r²SCAN+rVV10 predicts that the etch step (*Si)SnF3 + F2(g) → *SiF + SnF4(g) (F2 breaking the last Sn-Si back bond; once the site has reacted with 2 F2; Sn in place of the reacting Si atom) on F-terminated Si(100)-(2×1) (one F per dimer atom) (1.18 nm² surface cell) (remark: may include the relief of strain in an etched pit) has a change in perpendicular dipole moment per cell from the starting surface to the end of the step (positive towards the vacuum, any evolved gas removed) of 0.21 e Å.